DFT results

Task: estimate the r²SCAN+rVV10 result for Li2NpBr6 (space group #162).
Answer: total magnetic moment per atom 0.00 μB/atom

Q: What does r²SCAN+rVV10 give for tetragonal V8N(100) on orthorhombic LaAsTe(001)?
A: The interface dipole potential is 0.29 eV.

Task: estimate the r²SCAN+rVV10 with HSE06 band edges result for a Ce_V center in vanadia (V2O5) (space group #62) (Wyckoff position 4c at (0.07, 0.25, 0.11), chemical potentials set by the host's decomposition phases).
Answer: formation energy (charge 0, Fermi level at VBM) 3.51 eV and formation energy (charge -1, Fermi level at VBM) 5.34 eV

Task: estimate the DFT-r2SCAN result for ScIrAl (space group Pnma).
Answer: Ir quadrupolar coupling constant C_Q (absolute value) 437 MHz and highest zero-field quadrupole resonance frequency of the Ir nuclei 221 MHz

Q: What does r²SCAN+rVV10 give for Mg2P2Se6 (space group #12)?
A: The root-mean-square displacement of magnesium atoms along a at 298 K is 0.107 Å, the √⟨u_b²⟩ of Mg at 298 K is 0.107 Å, the √⟨u_c²⟩ of Mg at 298 K is 0.147 Å, the root-mean-square displacement of phosphorus atoms along a at 298 K is 0.087 Å, the √⟨u_b²⟩ of P at 298 K is 0.088 Å and the √⟨u_c²⟩ of P at 298 K is 0.108 Å.

Task: estimate the DFT-r2SCAN result for LiPt (space group #187).
Answer: Pt-site V_zz 30.3 ×10²¹ V/m² and quadrupole asymmetry parameter for platinum 0.00

Task: estimate the r²SCAN+U result for KCo(SeO4)2 (space group #147).
Answer: enthalpy of formation -1.09 eV/atom

Q: What does r²SCAN + spin-orbit coupling give for Co2PdGe2 (space group #127)?
A: The local orbital moment on Co for spin quantisation along the a axis is 0.024 μ_B.

Task: estimate the r²SCAN with HSE06 band edges result for a Mn_Ca center in SrCaSn (space group #62) (under the most favorable growth conditions for the defect).
Answer: formation energy (charge 0, Fermi level at VBM) 0.55 eV

Q: What does DFT-r2SCAN give for Sc2RuPtGa4 (space group #38)?
A: The quadrupole asymmetry parameter for ruthenium is 0.49, the Pt-site V_zz is 19.4 ×10²¹ V/m² and the quadrupole asymmetry parameter for platinum is 0.12.

Task: estimate the DFT-r2SCAN result for CaAuGa (space group #62).
Answer: Au-site V_zz 19.3 ×10²¹ V/m² and quadrupole asymmetry parameter for gold 0.43

Task: estimate the DFT-r2SCAN result for Sc4CoCu2Zn (space group #166).
Answer: Weiss temperature 109 K